First-principles data

Q: What does DFT-PBEsol give for Cs2Cd2F4BrCl [I4mm]?
A: The Voigt–Reuss–Hill shear modulus is 8.69 GPa, the aggregate Young's modulus Y (VRH) is 23.97 GPa, the elastic tensor component C11 is 54.58 GPa, the elastic tensor component C12 is 24.55 GPa and the elastic tensor component C13 is 25.62 GPa.

Q: What does DFT (r2SCAN) give for rhombohedral AlB3As4 [R3m] (pressure: 16 GPa)?
A: The volumetric strain is -10.88 %.